{"formula": "RbMnVBr6 (11-20)", "sg": "P312, no. 149", "case": "13.3 Å film", "xc": "PBEsol", "electron work function [eV]": 5.38}
{"formula": "CaMg3Zn8", "sg": "Cm, no. 8", "case": "neutral Mg vacancy (next to 4 Mg and 12 Zn), 36-atom cell, from the pure elements", "xc": "HSE06", "remark": "doubtful: it includes the strain energy of another functional's geometry", "formation energy [eV]": 1.00}